Computed values

| crystal | space group | system | functional | remark | result |
|---|---|---|---|---|---|
| Pt2Ir3Al5 | P4/mmm | - | GGA-PBEsol | - | formation energy from the elements -0.94 eV atom⁻¹ |
| Pd4CdO8 | R-3m | - | SevenNet-l3i5 (machine-learned potential) | - | C11 185.0 GPa; C12 98.12 GPa; C13 39.40 GPa; C33 69.79 GPa; C44 -35.93 GPa |
| MoAsP | Pca21 | +2% biaxial strain in the (001) plane | PET-MAD-S 1.6 (machine-learned potential) | - | energy relative to the unstrained structure 12.39 meV per atom; avg. in-plane stress (+ = tension) 5.920 GPa |
| Nb3GaN | Cmcm | - | HSE | - | volume per atom 14.3 Å³/atom |
| orthorhombic AgNaIn2Te4 | Pmm2 | - | B3PW91 | doubtful: it includes the strain energy of another functional's geometry | total-energy difference E − E(ordered I-42m) -1.268 meV per atom |
| orthorhombic IrCo2RuSi4 | Pmmm | - | r²SCAN | - | formation energy from the elements -0.31 eV atom⁻¹ |
| rhombohedral Sn2Te3 | R-3m | (0001) in-plane biaxial strain of +3.6% | r²SCAN+rVV10 | - | relative change in the (0001) interplanar spacing -5.397 % |
| orthorhombic Cs2TlAs | Amm2 | - | r²SCAN | - | harmonic mean of the directional hole effective masses 2.365 m_0 |